Computed values

Calculations on Ga1 Rb1 Te2 (I-42d) with r2SCAN+rVV10 yield a total magnetic moment per atom of 0.0 μB per atom. With PBEsol, we obtain for Ga1 Ni1 Sn1 (R-3m) a K_0 of 102 GPa.